Calculated properties

crystal; symmetry; case; method; remark; result
PtCu2Al; P4/mmm, #123; neutral Al vacancy (V_Al), 32-atom host supercell; GGA-PBEsol; -; density of states within about 0.4 eV of the Fermi level 0.314 states/eV per atom
Y6Ni3PtAg6; P-6, #174; -; GGA-PBEsol; -; "density of states within about 0.4 eV of the Fermi level 0.618 states/eV per atom; energy of mixing from Y3Pt2Ag3 and Y3Ni2Ag3 in the P-62m structure 3.006 meV/atom"
Ba2TiNbO6; Fm-3m, #225; -; GGA-PBEsol; -; lattice constant a 8.046 Å
ordered HgS0.5Se0.25Te0.25; I-42m, #121; neutral Te vacancy (V_Te), 32-atom host supercell; GGA-PBEsol; -; "mean outward shift of the defect site's first shell of neighbours -0.168 Å; largest shift of a host atom 0.976 Å"
Na2MgSnSe4(100) surface; I-4, #82; slab thickness = 10.3 Å; r2SCAN meta-GGA; -; ionization energy 6.15 eV
Cu3Au3Ag2In6Sn2; Fmm2, #42; -; r2SCAN meta-GGA; -; "density of states within about 0.4 eV of the Fermi level 0.295 states/eV per atom; energy of mixing from Au3AgIn3Sn and Cu3AgIn3Sn in the Pmm2 structure 17.4 meV/atom"
InCdBr3(001) surface; Pnma, #62; slab thickness = 15.1 Å; GGA-PBEsol; -; "mean distance to the nearest neighbour 2.806 Å; distance between the film's outermost nuclei 14.04 Å; shortest distance between two atoms 2.661 Å"
Zn6S5Te; C2, #5; -; HSE06 hybrid DFT; -; shortest distance between two atoms 2.347 Å
Sc4Pd2Al; R-3m, #166; neutral interstitial Al (Al_i), 28-site supercell, all Δμ = 0 relative to the elemental phases; SevenNet-l3i5 (machine-learned potential); -; defect formation energy -1.17 eV
RuPt4Pd3; I4/mmm; neutral Pd-on-Ru antisite, 32-atom cell, from the pure elements; r2SCAN meta-GGA; -; defect formation energy -0.39 eV
PdAuSb2; -; (10-10) film, about 15 Å thick, with Bi for the outermost Sb; GGA-PBEsol; -; calculated band gap 0.00 eV
BaCa2MgSi2O8; P-3, #147; Na on the Ca site (Na_Ca), 1-in-6 replacement; PET-OMat-S (machine-learned potential); -; substitution energy 3.38 eV
TaAsO5; P4/n; -; HSE06 hybrid DFT; -; "lattice constant a 6.663 Å; lattice constant c 3.976 Å; density 6.318 g/cm³; mean distance to the nearest neighbour 1.712 Å; shortest distance between two atoms 1.669 Å"
Y8CP3S4; R-3m, #166; Cl on the S site (Cl_S) (site 1 of 2), 1-in-8 replacement; DFT-LDA; -; density of states within about 0.4 eV of the Fermi level 0.305 states/eV per atom
CsRbSn2O3; R-3m, #166; neutral Sn vacancy (V_Sn), 28-atom host supercell; GGA-PBEsol; doubtful; "net spin moment of the cell 0.489 μB; largest spin moment on one atom 0.034 μB"
TiWRu3Co3; P-4m2, #115; -; MGGAC; -; calculated band gap 0.00 eV